DFT results

monoclinic ZrO2 (P21/c), Os on Zr's site, charge +3, spin 1/2, about C1 symmetry, nucleus: Zr with 7 O at 2.04 to 2.30 Å, 3.48 Å from the atom with the most spin | DFT-HSE06 (remark: hardly checked against measurements for such a metal; the isotropic part is numerically unsure by about 3 MHz; the isotropic part lacks core polarization) | principal ⁹¹Zr hyperfine value (smallest in size): -9.68 MHz | principal ⁹¹Zr hyperfine value (middle in size): -10.2 MHz | principal ⁹¹Zr hyperfine value (largest in size): -16.1 MHz
ordered Hf₀.₅Zr₀.₅O₂ (Pc), W_Hf-La_Zr associate, polar orthorhombic phase, Hf and Zr in alternate (001) planes, charge -2, spin 3/2, about C1 symmetry, nucleus: Zr with 7 O at 2.05 to 2.25 Å, 3.38 Å from the atom with the most spin | DFT-HSE06 (remark: hardly checked against measurements for such a metal; the isotropic part is numerically unsure by about 3 MHz; the isotropic part lacks core polarization) | principal ⁹¹Zr hyperfine value (smallest in size): -4.69 MHz | principal ⁹¹Zr hyperfine value (middle in size): -5.30 MHz | principal ⁹¹Zr hyperfine value (largest in size): -5.67 MHz